DFT results

| Formula | Space group | Case | Method | Remark | Result | measured |
|---|---|---|---|---|---|---|
| strontium iron zinc fluoride Sr2Fe2Zn5F18 | P-1, no. 2 | - | PBE+U | - | magnetic moment 0.30 Bohr magnetons per atom | - |
| Ni4GeSi3 | Pm, no. 6 | - | MACE-MPA-0 (machine-learned potential) | without LO-TO splitting | highest optical phonon frequency at Γ 359 cm^-1 | - |
| Si2GeSn | P-4m2 | -1.5% biaxial strain in the (001) plane | HSE06 hybrid DFT | - | calculated band gap Eg 0.70 eV | - |
| Cd2NF | R-3m, no. 166 | +0.5% uniaxial strain along [0001] | PET-OMat-S (machine-learned potential) | - | V/N 15.3 A^3/atom | - |
| hexagonal Li3Sb | P63/mmc | - | HSE06@PBE | - | calculated band gap Eg 0.95 eV | band gap 1.0 eV (hexagonal, n-type photocathode) |
| GeSi5N8 | R-3m | at 9 GPa | GFN1-xTB (tight binding) | doubtful | directional harmonic mean hole mass ⟨1/mh*⟩⁻¹ 3.328 m₀ | - |
| TeMoO6 | Amm2, no. 38 | - | rev-vdW-DF2 | - | mass per unit volume 5.455 g/cm³; average nearest-neighbor distance 1.851 angstrom; lattice parameter a 3.830 angstrom; cell length b 3.778 angstrom; c-axis length 13.45 angstrom; average Te-site bond length (5 nearest neighbors) 1.937 angstrom | - |
| Sn2HfTiO6 | Fm-3m | - | DFT (PBEsol) | - | V/N 12.8 A^3/atom | - |
| cadmium zinc oxide CdZnO2 | P3m1, no. 156 | - | PET-OMat-S (machine-learned potential) | - | V/N 14.6 A^3/atom | - |
| silver zinc tin sulfide Ag2ZnSnS4 | I-42m, no. 121 | +1.6% biaxial strain in the (100) plane | DFT (PBEsol) | - | V/N 22.4 A^3/atom | - |
| lithium ruthenium fluoride LiRuF6 | R-3, no. 148 | - | DFT (PBE) | - | V/N 13.8 A^3/atom | - |
| Hf3W3C5 | Cm | +1.5% biaxial strain in the (001) plane | DFT (PBEsol) | - | V/N 12.2 A^3/atom | - |